| Crystal | Space group | System | Functional | Result |
|---|---|---|---|---|
| Al | Fm-3m | randomly placed interstitial B atoms, 5.8 per 100 lattice sites | PBEsol | d_min(B–B) 3.09 Å; minimum B–Al nearest-neighbor distance 2.09 Å; d_min(Al–Al) 2.66 Å |
| TiSi2 | Fddd | randomly placed B atoms on Si sites, 11.9 per 100 lattice sites, or 18% of the Si sites | PBEsol | d_min(B–B) 1.68 Å; minimum B–Ti nearest-neighbor distance 2.27 Å; minimum B–Si nearest-neighbor distance 1.99 Å; d_min(Ti–Ti) 2.84 Å; minimum Ti–Si nearest-neighbor distance 2.41 Å; d_min(Si–Si) 2.38 Å |